H-terminated Si(110) except at the reaction site, reaction SiH3* + H* → SiH2* + H2(g) (elimination from an adsorbed fragment; the group's H leaves with the other site's H) at two bonded surface atoms (Si-SiH3 and Si-H), 1.25 nm² cell / transition-state theory on HSE06-D3(BJ)//r2SCAN+rVV10 with a ωB97M-V cluster correction (remark: not checked against measurements) / log10(k/s⁻¹) at 400 °C -9.6 / log10(k/s⁻¹) at 600 °C -4.4 / log10(k/s⁻¹) at 800 °C -1.2 / log10(k/s⁻¹) at 1000 °C 1.0
SiO2(101) surface (α-cristobalite) bearing 4.9 OH/nm² as single silanols, reaction O-Co(C5H5)* + H2O + H2O → O-Co(OH)* + CpH + H2O (co-reactant's ligand exchange; following O-H* + CoCp2 → O-Co(C5H5)* + CpH; the grafted Co is bonded to one O and one OH of the surface), 1.63 nm² cell / transition-state theory on HSE06-D3(BJ)//r2SCAN+rVV10 (remark: r2SCAN+rVV10 missed its lab check on barriers; a spin crossing wasn't calculated; the products lie above the transition state; the reference surface isn't in its lowest form; the reference surface relaxed to a lower form) / log₁₀ of the first-order rate constant for reaction from the adsorbed state, in s⁻¹, at 100 °C -14.1 / log₁₀ of the first-order rate constant for reaction from the adsorbed state, in s⁻¹, at 200 °C -8.8 / log₁₀ of the first-order rate constant for reaction from the adsorbed state, in s⁻¹, at 300 °C -5.4 / log₁₀ of the first-order rate constant for reaction from the adsorbed state, in s⁻¹, at 400 °C -3.1
(2×1)-reconstructed Ge(100) surface with each dimer atom capped by a single H, etch step (*Ge)2(*GeH)GeH + HF(g) + HF(g) → (*Ge)2(*GeH)GeF + HF(g) + H2(g) (HF replacing H, with a second HF as the proton's relay), 1.28 nm² cell / transition-state theory on HSE06-D3(BJ)//r2SCAN+rVV10 with a ωB97M-V cluster correction (remark: r2SCAN+rVV10 missed its lab check on barriers) / base-10 logarithm of the first-order rate constant in s⁻¹ for reaction of the adsorbed reactant at 25 °C -6.7 / base-10 logarithm of the first-order rate constant in s⁻¹ for reaction of the adsorbed reactant at 250 °C 1.5 / base-10 logarithm of the first-order rate constant in s⁻¹ for reaction of the adsorbed reactant at 600 °C 5.9
otherwise H-passivated Si(001)-2×1 surface, reaction H2O(g) → OH* + H* (dissociative adsorption) at the two atoms of one dimer (bare Ge and bare Ge), 2.36 nm² cell / transition-state theory on ωB97M-V//r2SCAN+rVV10 with a CCSD(T) cluster correction (remark: r2SCAN+rVV10 missed its lab check on barriers) / log₁₀ of the first-order rate constant for reaction from the adsorbed state, in s⁻¹, at 800 °C 8.8 / log₁₀ of the first-order rate constant for reaction from the adsorbed state, in s⁻¹, at 1000 °C 9.3
Ru(0001) at a terrace loading of 1.0 O/nm², etch step *RuO3 + *O → RuO4(g) (the Ru is an adatom, and takes O from the terrace), 1.01 nm² cell / transition-state theory on RPBE//r2SCAN+rVV10 (remark: not checked against measurements; a higher saddle may lie on the way; the products lie above the transition state; the saddle may be that of another motion) / log10(k/s⁻¹) for barrier crossing at 25 °C -2.4 / log10(k/s⁻¹) for barrier crossing at 250 °C 4.3 / log10(k/s⁻¹) for barrier crossing at 600 °C 7.9
clean (100) surface of CoO, ligand transfer O* + SF4 → O-SF3* + F*, which hands F to a top Co atom (originally bonded to 5 O), 1.42 nm² cell / transition-state theory on r2SCAN+rVV10 (remark: not checked against measurements; a higher saddle may lie on the way; a surface atom is also pulled from its site) / log10 of the first-order rate constant in s⁻¹ for reaction of the adsorbed reactant at 150 °C -2.6 / log10 of the first-order rate constant in s⁻¹ for reaction of the adsorbed reactant at 250 °C 0.3 / log10 of the first-order rate constant in s⁻¹ for reaction of the adsorbed reactant at 350 °C 2.4
rutile SnO2(110), hydroxylated with 4.7 terminal OH/nm² and 4.7 bridging OH/nm², reaction O-GaMe2* + H2O → O-GaMe(OH)* + CH4 (co-reactant's ligand exchange; following O-H* + GaMe3 → O-GaMe2* + CH4; the grafted Ga is bonded to one O and one OH of the surface), 1.29 nm² cell / transition-state theory on r2SCAN+rVV10 (remark: this method missed its lab check on barriers; sensitive to the slab's thickness) / log₁₀ of the first-order rate constant for reaction from the adsorbed state, in s⁻¹, at 300 °C 3.1 / log₁₀ of the first-order rate constant for reaction from the adsorbed state, in s⁻¹, at 400 °C 4.7
beta-Si3N4 (0001) surface, 6.0 NH2/nm² + 6.0 NH/nm², reaction N-Si(SiCl3)Cl2* + NH3 → N-Si(SiCl3)Cl(NH2)* + HCl (co-reactant's ligand exchange; following N-H* + Si2Cl6 → N-Si(SiCl3)Cl2* + HCl; the grafted Si is bonded to one NH of the surface; SiCl3 = trichlorosilyl), 1.50 nm² cell / transition-state theory on HSE06-D3(BJ)//r2SCAN+rVV10 (remark: r2SCAN+rVV10 missed its lab check on barriers; the products lie above the transition state; the saddle may be that of another motion) / log₁₀ of the first-order rate constant for reaction from the adsorbed state, in s⁻¹, at 300 °C 8.8 / log₁₀ of the first-order rate constant for reaction from the adsorbed state, in s⁻¹, at 400 °C 9.7